Calculated properties

Sr3PdP4 (Immm, No. 71), Na_Sr (8-fold site), 1/12 substitution by BEEF-vdW (remark: doubtful: it includes the strain energy of another functional's geometry) -> substitution energy 1.84 eV